Simulation summary

Y4ScSe7 [Cm, No. 8] by r²SCAN -> cell length a 13.18 angstrom, b-axis lattice constant 3.929 angstrom, unit cell dimension c 12.05 angstrom
orthorhombic palladium diselenide, Zr at the Pd position (ZrPd), substituted fraction x = 1/8 by r²SCAN -> cell length a 6.281 angstrom, b-axis lattice constant 6.282 angstrom, unit cell dimension c 6.278 angstrom, average bond length at the dopant site (6 nearest neighbors) 2.700 angstrom, volume change per atom 2.141 %
CoNi4Si10 [C2/m, No. 12] by r²SCAN -> cell length a 6.560 angstrom, b-axis lattice constant 3.785 angstrom, unit cell dimension c 15.63 angstrom
potassium tritelluride [Pnma, No. 62], Sr at the K position (SrK), substituted fraction x = 1/16 by r²SCAN -> cell length a 16.26 angstrom, b-axis lattice constant 10.04 angstrom, unit cell dimension c 4.735 angstrom, average bond length at the dopant site (8 nearest neighbors) 3.535 angstrom, volume change per atom -0.506 %